Calculated properties

r²SCAN+rVV10 run on monolayer MoS2 on RuO2(110) finished: unrelaxed work of separation W_sep = 0.440 J m⁻², interfacial spacing = 2.345 angstrom, contact work function = 5.511 eV, ΔE_vac on adding the sheet = -0.124 eV
r²SCAN+rVV10 with dielectric-dependent hybrid r²SCAN band edges run on zinc-blende BeTe (110)/cubic SiGe (110), lattice match 2 (remark: this method missed its lab check) finished: valence band offset ΔEv (positive if lower in SiGe) = -0.84 eV, conduction band offset ΔEc (positive if lower in SiGe) = 0.87 eV